Calculations on a single Pb atom adsorbed on clean TaC(100) with transition-state theory on rev-vdW-DF2 with r2SCAN+rVV10's prefactor (remark: the same calculation in r2SCAN+rVV10 missed its lab check on barriers) yield a hop frequency per pathway in the easiest direction at 25 °C of 8400 s⁻¹, a hop frequency per pathway in the easiest direction at 100 °C of 340000 s⁻¹, a hop frequency per pathway in the easiest direction at 250 °C of 2.3e+07 s⁻¹ and a hop frequency per pathway in the easiest direction at 400 °C of 2.3e+08 s⁻¹.
With LAK on r2SCAN geometries, we obtain for a Zn atom (bonded to 5 O; 3.50 Å from the defect) at interstitial H (charge -1; as H on metal; nearest metals Ga at 1.7 Å, Zn at 1.8 Å, Ga at 2.2 Å, Zn at 3.0 Å and Ga at 3.1 Å) in Ga-Zn-O in the amorphous phase (Ga:Zn at. ratio 2:1) (remark: such values missed their lab check; a learned potential made the glass; usually not the lowest form at this charge) a ⁶⁷Zn NQCC (C_Q) of 23.6 MHz.
With B3LYP-D4/C-PCM, we obtain for the second transition state in the aqueous oxidation of the Ge-H bond of Ge(GeH3)(OH)2-H (a cluster model of germanium) by H2O2 (3 further explicit waters, etchant at 1 mol/L, multistep oxidation; at this point: H-O forms, Ge-H breaks and O-O breaks) a d(Ge–H) for the bond to the leaving group of 1.613 Å and a magnitude of the imaginary vibrational frequency of 709 cm^-1.
With r2SCAN+rVV10, we obtain for clean monoclinic ZrO2(-111) substrate after GaCl3 adsorption (coverage 0.75 per nm², intact) a surface deformation energy of 1.18 eV, a molecular deformation energy on adsorption of 1.36 eV, a ΔE_int of the deformed adsorbate and slab of -5.50 eV, a nonlocal dispersion contribution to the adsorption energy of -0.47 eV, a ΔZPE of adsorption of 0.04 eV and a highest adsorbate harmonic frequency of 422 cm^-1.
Calculations on the reaction CHCHC* → CHC* + CH* on Ni-terminated δ-Ni2Si(100) (axes b < a < c) precovered with 15.3 Si per nm² (1.05 nm² cell) with harmonic transition-state theory on optB88-vdW//rev-vdW-DF2 (remark: the same calculation in rev-vdW-DF2 missed its lab check on clean surfaces' barriers; the surface itself rearranges) yield a log10(k_1/s⁻¹), forward step, T = 200 °C of -5.9, a log10(k_1/s⁻¹), forward step, T = 300 °C of -2.5, a log10(k_1/s⁻¹), forward step, T = 400 °C of -0.1 and a lg(k_rev/s⁻¹) at 300 °C, site-normalised, unit coverages of -5.2.
Calculations on a defect pair of an yttrium-for-aluminum substitution and an yttrium-for-aluminum substitution in alpha-alumina [R-3c, #167] (charge +1, spin 1/2, about C1 symmetry, nucleus: Al with 6 O at 1.85 to 1.97 Å, 1.88 Å from the atom with the most spin) with HSE yield a quadrupole coupling constant C_Q(²⁷Al) of 1.63 MHz, an asymmetry parameter of the electric-field-gradient (EFG) tensor of 0.84, a Voronoi atomic spin population ρ of -0.006 electrons, a PAW-sphere s spin population of the atom of -0.002 electrons, a p-projected spin magnetization within the atom's PAW sphere of -0.003 electrons and an atomic d spin population ρ_d (PAW sphere) of -0.001 electrons.
With r2SCAN+rVV10, we obtain for a surface Pd atom (bonded to H and 9 Pd, and to Si of the adsorbate; 0.1 Å above the adsorbate-free surface's top heavy atom) beside reacted SiH4 (split into SiH (on Pd) and 3 × H (on Pd)) on clean Pd(111) (coverage 0.95 per nm²) (remark: other products may be lower) a bond distance R(Pd–H) of 1.85 Å, a length of the shortest palladium–palladium bond of 2.72 Å, a maximum Pd–Pd bond length of 2.90 Å and a surface–adsorbate Pd–Si bond length of 2.23 Å.
With HSE, we obtain for Se on Si's site next to interstitial Cl in diamond cubic Si [Fd-3m] (charge 0, spin 1/2, about Cs symmetry, nucleus: Si with 3 Si at 2.33 to 2.36 Å and 1 Se at 2.46 Å, with the most spin, mean of 2 alike) (remark: probably depends on the cell's size; sensitive to the k-mesh) a Voronoi atomic spin population ρ of 0.063 electrons, a PAW-sphere s spin population of the atom of 0.001 electrons, a p-projected spin magnetization within the atom's PAW sphere of 0.019 electrons and an atomic d spin population ρ_d (PAW sphere) of 0.001 electrons.
With r²SCAN, we obtain for an O atom (bonded to 2 Ga and 1 Zn; 3.89 Å from the defect) at an O vacancy with two H 3.6 and 3.9 Å away (charge +2; as one H on metal and a hydroxyl; the missing O was bonded to 1 In and 3 Zn; the metals nearest to the vacant site are Zn at 1.7 Å, Zn at 2.2 Å, Zn at 2.2 Å, In at 2.5 Å and Zn at 3.0 Å) in non-crystalline In–Ga–Zn oxide with [In]:[Ga]:[Zn] = 2:1:3 (remark: not checked against measurements; a learned potential made the glass; without the cell's charged background, about 0.2 eV higher per unit of positive charge; with the core hole its sign may differ) an initial-state O 1s core-level shift (CLS) from the mean O binding energy in the defect-free film of 0.21 eV and a change in the atom's initial-state O 1s binding energy on introducing the defect of 0.15 eV.
With rev-vdW-DF2, we obtain for Rh(CH2CHCH2)(CO)2 adsorbed on Si-terminated MnP-type RhSi(011) (axes b < a < c) precovered with 3.8 N(CH3)2 per nm² (1.58 nm² cell) a d_C–O of the adsorbed species of 1.19 Å.
Calculations on a Ga atom (bonded to 1 F at 1.83 Å and 3 N at 1.92 to 1.93 Å; bonded to the added F; 1.1 Å into the Al0.25Ga0.75N from the interface at the Ga face (0001) of Al0.25Ga0.75N) at a Ga dangling bond (backed by three N) with added F (charge 0; 0.2 Å into the Al0.25Ga0.75N from the interface at the Ga face (0001) of Al0.25Ga0.75N) in a stack of Al2O3/Al0.25Ga0.75N(0001) interface with PBEsol ΔSCF on HSE06 geometries (remark: atoms' shifts narrowly missed their lab check; one small model of the interface; the glass has partly ordered) yield a defect-induced shift in the Ga 2p binding energy of the same atom of 0.65 eV, a Ga 2p binding-energy shift excluding final-state screening, vs. the same atom with no defect of 0.34 eV and a Ga 2p ΔBE, final-state part (with defect minus without, same atom) of 0.31 eV.
With ωB97X-D3(BJ), we obtain for the transition state of the gas-phase ligand exchange Ir(hfac)(CO)2 + Si2H6 → IrH(CO)2 + CF3C(O)CHC(CF3)OSiH2SiH3 (singlet path, step 1 of 2; hfac: hexafluoroacetylacetonate) a magnitude of the imaginary vibrational frequency of 84 cm^-1, a r_Ir–Si (extra reactant–reactant bond) of 2.39 Å, a Mayer bond order of the additional Ir–Si bond between the two reactants of 0.73 and a total Hirshfeld charge of the reactant 1 fragment of -0.06 e.
With B2GP-PLYP-D3(BJ)//ωB97X-D3(BJ), we obtain for the gas-phase dissociative ionization e⁻ + SbMe2(OSiMe3) → SbMe(OSiMe3)⁺ + CH3 + 2 e⁻ (remark: not checked against measurements) a thermodynamic energy threshold E_thr at 0 K of 9.48 eV.
Calculations on an O atom (bonded to 1 In and 3 Zn; 3.04 Å from the defect) at an O vacancy (charge +2; the missing O was bonded to 2 In and 2 Zn; nearest metals In at 2.4 Å, In at 2.5 Å, Zn at 2.6 Å, Zn at 2.6 Å and Zn at 3.4 Å) in amorphous In-Zn oxide (In:Zn = 1:5) with r²SCAN (remark: such values missed their lab check; a learned potential made the glass) yield an oxygen-17 quadrupolar coupling C_Q of 1.72 MHz and an EFG tensor asymmetry of 0.70.
Calculations on the band of the Mo-N stretch of NH2 bonded to Mo (one mode per cell) at the reacting site after the step N-MoF5* + NH3 → N-MoF4(NH2)* + HF (earlier: MoF6 binds at N-H and loses F as HF; one surface proton had also moved) on β-phase Si3N4 (0001) surface with areal densities of 6.0 NH2/nm² and 6.0 NH/nm² (1.5 nm² cell) with GGA-PBEsol (remark: not checked against measurements; the product may have lower forms; rough, from few k-points) yield an I_IR per cell (in-plane, x + y) of 67 km/mol.
Calculations on an O atom (bonded to 1 In and 3 Zn at 2.02 to 2.36 Å) in In-Zn-O in the amorphous phase (In:Zn at. ratio 1:3) (defect-free, quenched sample 7) with LAK on r2SCAN geometries (remark: such values missed their lab check; a learned potential made the glass; the sign means little, as η is near 1) yield an oxygen-17 quadrupolar coupling C_Q of 1.42 MHz.
Calculations on an antimony-for-nitrogen substitution in aluminum nitride (AlN) (charge -1, spin 1/2, about Cs symmetry, nucleus: Al with 4 N at 1.86 to 1.90 Å, 4.92 Å from the atom with the most spin, mean of 2 alike) with r2SCAN on HSE06 geometries yield a Voronoi atomic spin population ρ of 0.011 electrons.
With DLPNO-CCSD(T)/CBS//B3LYP-D4 plus ωB97M-V/SMD solvation, we obtain for the reaction of the HF2⁻ anion with Si(OH)2F–OSi(OH)3 (model compound for SiO2) that cleaves the Si–O linkage in water (1 further explicit water, etchant at 1 mol/L, associative path) (remark: this method missed its lab check; the change with temperature is unreliable; with so few waters the barrier may be far off) a common logarithm of the transition-state theory (TST) rate per bond per second in 1 molar etchant at 80 °C of 6.5.
With RPBE on rescaled r2SCAN geometries, we obtain for an excess nitrogen atom in a-Ru72B28 (mean over cells, without zero-point energy) (remark: not checked against measurements; a most stable site has a host atom moved to another place, and a lower one may have been missed; an unconverged hop may be higher; for H in metallic glasses such barriers are mostly above the measured ones; a learned potential made the glass) an activation energy of the diffusion coefficient of 1.51 eV.
With PBEsol ΔSCF on r2SCAN+rVV10 geometries, we obtain for an N atom (bonded to 3 H, and to Ti of the surface) of intact adsorbed NH3 on clean anatase TiO2(101) surface (coverage 0.86 per nm²) a N 1s core-level binding energy (CLBE, from the surface's pre-adsorption vacuum level, aligned to one measured peak) of 405.77 eV.
Calculations on an O vacancy near the interface of amorphous HfO2 on amorphous Al2O3 (5.0 Å into the amorphous Al2O3 from interface 1, at a site bonded to 3 Al) with HSE (remark: one site in one model; includes a wider rearrangement of the stack; a lower state of another sort isn't counted; not converged with the cell's size; an unsure charge correction; a lower structure may be missing; this method missed its lab check) yield an effective correlation energy U (negative for negative-U behavior), charge state +1 of -0.60 eV.
Calculations on WOCl4 adsorbed on TiN(111) with a full monolayer of NH at the next N lattice sites (coverage 1.08 per nm², intact) with rev-vdW-DF2 (remark: not checked against measurements; an idealized termination) yield an adsorption energy, defined as E(adsorbate/surface) − E(surface) − E(free adsorbate) of -1.73 eV.
Calculations on an O atom (bonded to 3 Ga at 1.87 to 1.89 Å) in amorphous In-Ga-Zn oxide (In:Ga:Zn = 1:4:1) (defect-free, quenched sample 5) with r2SCAN with semicore states (remark: such values missed their lab check; a learned potential made the glass) yield an oxygen-17 quadrupolar coupling C_Q of 5.97 MHz.
Calculations on a shorted parallel-plate capacitor made of (0001)-oriented WZ Al0.67Sc0.33N and (111)-oriented, titanium-terminated TiN electrodes (8 cation planes thick, ordered alloy with zigzag chains of the rarer cation, rock-salt TiN strained to fit the film, single domain, with 1/3 F added for each outermost cation at its top interface, polarized toward the top interface) with TASK on r2SCAN+rVV10 geometries (remark: the same calculation in HSE06 missed its lab check; the electrode is strained by up to 5.6%) yield an electron Schottky barrier height with polarization pointing away from the interface of 0.82 eV, a conduction-band offset from the electrode Fermi level (P toward the interface) of 1.60 eV, a hole injection barrier at the electrode from which the polarization points away of 3.13 eV and a hole SBH at the interface on the head side of the polarization vector of 2.35 eV.